{"compound": "MgHgZn2S4", "space_group": "R3m, No. 160", "method": "DFT (r2SCAN)", "harmonic mean of the directional hole effective masses [m_e]": 0.546}
{"compound": "KGaGeSeS3", "space_group": "P1", "method": "hybrid DFT (HSE06)", "harmonic mean of the directional hole effective masses [m_e]": 2.067, "arithmetic mean of the Voigt and Reuss shear moduli [GPa]": 13.18, "Young's modulus (Voigt–Reuss–Hill average) [GPa]": 33.30, "maximum zone-centre phonon frequency ω_max of the modelled cell [cm-1]": 393.6, "mixing energy relative to KGaGeS4 and KGaGeSe4 in the I-4 structure [meV/atom]": 2.849, "Poisson's ratio (Hill)": 0.264}
{"compound": "MgTlO6I", "space_group": "P312, No. 149", "system": "under 4 GPa pressure", "method": "DFT-PBEsol", "volume per atom [Å^3/atom]": 12}
{"compound": "zinc-blende MgSe", "space_group": "F-43m, No. 216", "system": "-2.25% biaxial strain parallel to (110), zero out-of-plane strain", "method": "DFT-PBEsol", "energy relative to the unstrained structure [meV/atom]": 9.510, "average of the two in-plane principal stresses (tension taken as positive) [GPa]": -2.645}
{"compound": "Zn2Y2Cu2As3P", "space_group": "Cm, No. 8", "method": "PET-MAD-S 1.6 (machine-learned potential)", "wavenumber of the lowest-lying optical phonon at the Brillouin zone centre (negative if imaginary) [cm-1]": 67.06}
{"compound": "TiMo2TaSi4", "space_group": "Pmm2, No. 25", "system": "ε_[010] = -3%, uniaxial", "method": "PET-OMAD-S (machine-learned potential)", "remark": "without LO-TO splitting", "highest optical phonon frequency at Γ [cm-1]": 451}
{"compound": "MgSn2ZnSe4", "space_group": "P-42m, No. 111", "method": "HSEsol", "theoretical E_g (direct) [eV]": 1.151, "harmonic mean of the directional hole effective masses [m_e]": 0.411}
{"compound": "LaRu2Sb2", "space_group": "I4/mmm", "method": "MS-PBEl", "E_form [eV/atom]": -0.6}